[r2SCAN+rVV10] non-crystalline HfSiO₄, reaction Hf-O + NH3 → Hf-NH2 + H-O of one molecule with one Hf-O bond, breaking one 1.97 Å bond picked so that both TS and product lie low in energy, where the target Hf has 6 bonds to O and the outgoing O has 2 to Hf meeting at 107° (remark: a learned potential made the glass; the attacked bond doesn't fully break): calculated gap of the cell at Γ (at the transition state) = 3.78 eV, calculated gap of the cell at Γ (in the product) = 4.87 eV
[DFT-r2SCAN] molybdenum–iridium interface formed by joining the bcc Mo(110) and fcc Ir(111) surfaces, energetically preferred of 3 small samples, layers given bottom to top with 14 and 15 surface cells, strained no more than 1.1%, upper close-packed rows at 11° to the lower, approx. 50% of atoms randomly exchanged between the two atomic layers at the interface (remark: the mixing is imposed, and needn't be stable): net Bader charge per area of the lower Mo = 13.0 e/nm², net Bader charge per area of the upper Ir = -13.0 e/nm²